Formula, Symmetry, System, Theory, Remark, Result
quartz (silica), P3_221, "V_Si, total spin moment of 0 μB in the 0 charge state and 1 μB in the -1 charge state, with a metastable structure in the -1 charge state", HISS, a lower electronic state was found; one charge is never the lowest (negative U); one vibration describes it poorly; from an extrapolated curve; such values missed their lab check, "S (q = -1, from the q = 0 geometry) 230"
monoclinic hafnium oxide, P2_1/c, "H_i–H_i center, total spin moment of 1 μB in the +1 charge state and 0 μB in the 0 charge state, with a metastable structure in the +1 charge state", DFT-HSE06, one charge is never the lowest (negative U); one vibration describes it poorly; from an extrapolated curve; such values missed their lab check, "S (q = +1, from the q = 0 geometry) 23"
β-silicon nitride, -, "C_N, at the N site with 3 Si neighbors (average distance 1.73 Å), spin moment 0 μB in the +1 charge state and 1 μB in the 0 charge state", DFT-HSE06, one vibration describes it poorly; such values missed their lab check, "S (q = +1, from the q = 0 geometry) 16; effective phonon energy at charge +1, +1/0 configuration coordinate 72 meV; S (q = 0, from the q = +1 geometry) 76; effective phonon energy at charge 0, +1/0 configuration coordinate 44 meV; PL FWHM (0 K, electron capture, initial charge +1) 0.77 eV"
4H-SiC, P63mc, "N on C's site next to interstitial H, on the quasi-cubic site of C, net spin 0 μB at charge +2 and 1 μB at charge +1", DD-r²SCAN, a lower electronic state was found; it has rearranged away from the named sites; one charge is never the lowest (negative U); the pair isn't bound at some charges; one vibration describes it poorly; such values missed their lab check, "S (q = +2, from the q = +1 geometry) 19; effective phonon energy at charge +2, +2/+1 configuration coordinate 149 meV; effective phonon energy at charge +1, +2/+1 configuration coordinate 83 meV"
β-Ga2O3, C2/m, "vacancy of O next to interstitial H, on the O site with 3 Ga neighbours at a mean 1.91 Å, net spin 0 μB at charge +3 and 1 μB at charge +2, in a metastable form at charge +3", DFT-r2SCAN, it has rearranged away from the named sites; one charge is never the lowest (negative U); the pair isn't bound at some charges; one vibration describes it poorly; such values missed their lab check, "S (q = +3, from the q = +2 geometry) 59; effective phonon energy at charge +3, +3/+2 configuration coordinate 24 meV; effective phonon energy at charge +2, +3/+2 configuration coordinate 28 meV"
IGZO (InGaZnO4), P2/m, "V_O–H_i center, ordered cation arrangement, at the O site with 3 In and 1 Zn nearest neighbours, mean distance 2.12 Å, net magnetization 1 μB in charge state +2 and 0 μB in charge state +1, metastable structure in charge state +1", DFT-HSE06, one charge is never the lowest (negative U); the pair isn't bound at some charges; one vibration describes it poorly; such values missed their lab check, "S (q = +2, from the q = +1 geometry) 57; effective phonon energy at charge +2, +2/+1 configuration coordinate 19 meV; S (q = +1, from the q = +2 geometry) 38; effective phonon energy at charge +1, +2/+1 configuration coordinate 18 meV; emission linewidth at 0 K for hole capture by the +1 charge state 0.41 eV"